[DFT (r2SCAN)] B4 MgSe: lattice constant a = 4.222 Å, lattice constant c = 6.813 Å, density = 3.260 g/cm³, mean distance to the nearest neighbour = 2.574 Å, mean distance from Mg to its 4 nearest neighbours = 2.576 Å [observed: a = 4.145, c = 6.723 Å (hexagonal); MgSe (cubic): density = 4.2 g/cm³]
[DFT (r2SCAN)] Y2S3 (P-3m1): lattice constant a = 4.335 Å, lattice constant c = 7.223 Å, density = 3.871 g/cm³, mean distance to the nearest neighbour = 2.725 Å [observed: Y2S3 (monoclinic, P21/m): density = 3.87 g/cm³ (theoretical density)]
[hybrid DFT (HSE06)] SrSi2-type BaSi2, -1% biaxial strain in the (111) plane: lattice constant a = 6.681 Å, density = 4.310 g/cm³, mean distance to the nearest neighbour = 2.732 Å, shortest distance from Si to its first shell of neighbours = 2.424 Å, longest distance from Si to its first shell of neighbours = 2.442 Å, strain normal to the (111) plane = 0.411 % [observed: unstrained BaSi2 (cubic SrSi2 type, P4332): a = 6.715 Å (metastable phase); unstrained BaSi2 (orthorhombic BaSi2 type, Pnma): density = 3.68 g/cm³]
[DFT (r2SCAN)] La2Pt2Mg (C2/m): lattice constant a = 7.544 Å, lattice constant b = 8.689 Å, lattice constant c = 4.614 Å, density = 9.605 g/cm³, mean distance to the nearest neighbour = 2.887 Å, mean distance from Mg to its 4 nearest neighbours = 2.781 Å
[DFT (r2SCAN)] TaTiNi2Ge4 (P4mm), at 10 GPa: lattice constant a = 3.602 Å, lattice constant c = 8.503 Å, density = 9.586 g/cm³, mean distance to the nearest neighbour = 2.471 Å, mean distance from the Ta site to its 12 nearest neighbours = 2.761 Å
[DFT (r2SCAN)] Mg2GeO4 (Cmc21): lattice constant a = 2.858 Å, lattice constant b = 9.587 Å, lattice constant c = 9.577 Å, density = 4.689 g/cm³, mean distance to the nearest neighbour = 1.925 Å, mean distance from Mg to its 4 nearest neighbours = 2.069 Å [observed: Mg2GeO4 (olivine, Pnma): density = 4.04 g/cm³]
[DFT (r2SCAN)] Ta2NbAsP2 (Amm2): lattice constant a = 3.358 Å, lattice constant b = 10.07 Å, lattice constant c = 5.811 Å, density = 9.996 g/cm³, mean distance to the nearest neighbour = 2.552 Å
[DFT (r2SCAN)] Ba3SiO5 (P-43m): lattice constant a = 5.489 Å, density = 5.223 g/cm³, mean distance to the nearest neighbour = 2.122 Å, mean distance from Ba to its 6 nearest neighbours = 2.721 Å